Calculations on the band of the antisymmetric N-C stretch of CH3 bonded to N (the highest in wavenumber of 3 such; one mode per cell) at the reacting site after the step Hf(NMe2)4 → Hf(NMe2)3* + NMe2* on bare (10-10) facet of AlN (computational cell 0.9 nm² in area) with r2SCAN+rVV10 (remark: the product may have lower forms) yield a ⟨d⟩ of the stretching bonds of 1.443 Å and a k_∥ (Cartesian, interatomic, along the bond) of 20.7 eV/Å².

With optB86b-vdW on r2SCAN geometries, we obtain for Sc migration by the vacancy mechanism in TaC in Fm-3m (on Ta's site, paired with a vacancy of Ta, rich limits set by the pure elements or spontaneous vacancies, ignoring other compounds) (remark: the same calculation in r2SCAN missed its lab check; a saddle isn't fully relaxed; diffusion in real samples may be far faster) a Ta-rich activation energy for diffusion via equilibrium vacancies of 8.85 eV and a C-rich activation energy for diffusion via equilibrium vacancies of 8.26 eV.

Calculations on an N atom (bonded to 2 C, and to Al of the surface) of intact adsorbed pyridine on α-Al2O3(0001) after hydroxylation, with 5.1 OH/nm² in terminal and 5.1 OH/nm² in bridging positions (at a coverage of 0.73/nm²) with PBEsol ΔSCF on r2SCAN+rVV10 geometries (remark: not checked against measurements; a bond of the surface opens) yield a N 1s binding energy shift referenced to N bonded to 2 C in gaseous C5H5N of 1.54 eV.

With optB86b-vdW on r2SCAN geometries, we obtain for vacancy-assisted lanthanum migration in titanium mononitride (TiN) in No. 225 (at a Ti lattice site with a paired Ti vacancy, rich limits bounded by the pure elements or by spontaneously forming vacancies, no competing compounds included) (remark: the same calculation in r2SCAN missed its lab check; diffusion in real samples may be far faster) a Ti-rich activation energy for diffusion via equilibrium vacancies of 5.77 eV and a N-rich activation energy for diffusion via equilibrium vacancies of 3.26 eV.

Calculations on aqueous-phase acidic hydrolysis of the silicon–nitrogen bond by H3O⁺ in silicon nitride modeled as the Si(OH)3-NHSiH3 cluster (4 extra explicit H2O, [etchant] = 1 M, associative pathway) with ωB97M-V/SMD//B3LYP-D4 (remark: this method missed its lab check; ωB97M-V's Si-N barriers are far below those from measured etch rates) yield a Gibbs free energy of activation ΔG‡ at 25 °C for the greatest climb from the reactants or any previously reached minimum of 33.5 kJ mol⁻¹, a log₁₀(k_TST/s⁻¹) per bond (25 °C, [etchant] = 1 M) of 6.9 and a per-bond log_10(k_TST/L mol⁻¹ s⁻¹) at 25 °C in the dilute limit of 6.9.

With HSE, we obtain for Sr on Hf's site in HfZrO4 in Pc (net spin 1 μB at charge -1 and 0 μB at charge -2) (remark: one charge is never the lowest (negative U); such energies were too low in their lab check) a vertical PL energy, conduction band electron captured by the defect at q = -1 of 2.93 eV.

With HSE, we obtain for an O vacancy near the interface of SiO2 on GaN(1-100) (4.5 Å into the amorphous SiO2 from interface 1, at a site bonded to 2 Si) (remark: one site in one model) a M_tot (spin) for charge state +2 of 0.00 Bohr magnetons and a minimum Si–Si distance across the vacancy (q = +2) of 4.29 Å.

Calculations on OH adsorbed on Ir(111) precovered with 2.5 Me-amd per nm² (1.61 nm² cell, Me-amd: N,N'-dimethylacetamidinate) with rev-vdW-DF2 yield a d_min(O–Ir), adsorbate O to surface Ir of 2.03 Å and an intra-adsorbate O–H bond length of 0.98 Å.

Calculations on an ordered monolayer of the phosphonic acid C7H9O3P (R-PO(OH)2 → RPO3H* + ½ H2, R = benzyl) on Rh(111) (clean surface) (areal density 4.02 nm⁻², 2-molecule supercell) with optB88-vdW on rev-vdW-DF2 geometries (remark: not checked against measurements; noisy by about 0.05 eV) yield a substrate work function before coating of 5.46 eV.

Calculations on aqueous [Sn(C6H4O2)(OH)]⁻ (distorted trigonal pyramidal, singlet, ligand bound by 2 phenolic O; ligand, in any protonation state: catecholate) with ωB97M-V/SMD//B3LYP-D4 with no outer waters yield an E_HOMO of -7.367 eV, a LUMO level (possibly a diffuse orbital) of 0.978 eV, an implicit-solvent free energy of solvation of -248.2 kJ mol⁻¹ and a μ about the COM of 4.94 D.

Calculations on germanium-site palladium in tetragonal germania (spin magnetic moments of 0 and 1 μB in charge states 0 and -1, respectively) with HISS (remark: such values missed their lab check) yield a vertical PL energy, conduction band electron captured by the defect at q = 0 of 0.54 eV, a vertical optical ionization energy, electron to the conduction band, initial charge state -1 of 2.93 eV, a vertical photoluminescence energy for hole capture at charge -1 of 2.10 eV and a vertical optical transition energy for hole ionization at q = 0 of 4.50 eV.

Calculations on vanadium hopping between interstitial positions in iridium monosilicide (IrSi) in No. 62 (c > a > b) with optB86b-vdW on r2SCAN geometries (remark: not checked against measurements) yield a barrier to long-range 3D migration of 1.67 eV and a formation energy of the highest transition state for V migration, referenced to bulk V of 3.12 eV.

With r2SCAN on HSE06 geometries, we obtain for Ag on Zn's site next to Li on Zn's site in wurtzite ZnO in P63mc (charge -1, spin 1/2, about Cs symmetry, nucleus: O with 3 Zn at 1.94 to 1.95 Å and 1 Ag at 2.31 Å, 2.31 Å from the atom with the most spin, mean of 2 alike) (remark: the sign means little, as η is near 1) an eQV_zz/h at the ¹⁷O nucleus of 1.06 MHz.

With rev-vdW-DF2, we obtain for the fluorine atom adsorbed on the (111) surface of molybdenum (most favorable site, 1.9 F atoms nm⁻²) a largest atomic displacement in the host lattice of 0.07 Å and a host strain energy E_strain of 0.08 eV.

With dielectric-dependent range-separated hybrid r2SCAN, we obtain for indium adatom on free-standing single-layer 1T-HfSe2 (remark: a shallow level, mostly set by the cell's size; depends on the cell's size; such values missed their lab check) a (+/0) CTL above the VBM of 1.48 eV, a (+/0) CTL below the CBM of 0.58 eV and a vacuum-aligned ε(+1/0) of -5.02 eV.

Calculations on a potassium interstitial defect in Aurivillius-phase SBT in No. 36 (optimal growth conditions for doping, K at -1.97 eV on a chemical-potential scale where the pure element is 0) with r2SCAN with HSE06 band edges + a hydrogenic model with r2SCAN's band mass (remark: a lower state may be missing; not checked against measurements) yield an E_f(q = 0, E_F = E_VBM) of 4.25 eV.